| Formula | Space group | System | Theory | Remark | Result |
|---|---|---|---|---|---|
| WCo2Ni2Si7 | R3m | Ga substituting for Si (next to 1 Co, 3 Ni, 3 Si and 3 W), 4.76% Ga | LDA | - | density of states within about 0.4 eV of the Fermi level 0.311 states/eV per atom |
| ScHgGaO4 | R3m, rhombohedral | - | PBEsol | doubtful | mean electronic relative permittivity 5.844; long-wavelength refractive index (mean over directions) 2.417 |
| MgH2MoO5 | P-1, triclinic | - | PBE | - | computed band gap 3.77 eV |
| CoPtSi2 | Pmc21 | (010) surface, 17.7 Å film | r2SCAN | - | density of states within about 0.2 eV of the Fermi level 0.269 states/eV per atom |